Computed values

| Crystal | System | Theory | Remark | Result |
|---|---|---|---|---|
| gaseous VO | name: vanadium monoxide | ωB97M-V//ωB97X-D3(BJ) | - | contribution of vanadium 4s atomic orbitals to the molecular orbital that loses an electron on vertical ionization 78 %; contribution of vanadium 3d atomic orbitals to the molecular orbital that loses an electron on vertical ionization 11 %; portion of the vertically ionised orbital falling outside the shells occupied in the free atoms 6 %; rms radius of the hole orbital for vertical ionization 1.8 Å |
| gaseous V(OiPr) | name: isopropoxovanadium | ωB97M-V//ωB97X-D3(BJ) | - | contribution of vanadium 4s atomic orbitals to the molecular orbital that loses an electron on vertical ionization 66 %; contribution of vanadium 3d atomic orbitals to the molecular orbital that loses an electron on vertical ionization 24 %; portion of the vertically ionised orbital falling outside the shells occupied in the free atoms 7 %; rms radius of the hole orbital for vertical ionization 1.8 Å |
| gaseous VS | name: vanadium monosulfide | ωB97M-V//ωB97X-D3(BJ) | spin-contaminated | contribution of vanadium 4s atomic orbitals to the molecular orbital that loses an electron on vertical ionization 46 %; contribution of vanadium 3d atomic orbitals to the molecular orbital that loses an electron on vertical ionization 44 %; contribution of sulfur 3p atomic orbitals to the molecular orbital that loses an electron on vertical ionization 9 %; rms radius of the hole orbital for vertical ionization 1.6 Å |